{"formula": "Sr5Nb2V2O15", "sg": "P3m1", "xc": "r²SCAN", "CBM effective mass [m₀]": 1.47}
{"formula": "CoFCl", "sg": "P21/m", "case": "sheet, 1 layer", "xc": "r²SCAN", "CBM effective mass [m₀]": 7.06}
{"formula": "Pb₃MgS₄", "sg": "R3̄m", "xc": "r²SCAN", "CBM effective mass [m₀]": 0.29}
{"formula": "Lu₄Sr₂BaO₉", "sg": "R3", "xc": "GGA-PBEsol", "CBM effective mass [m₀]": 0.39}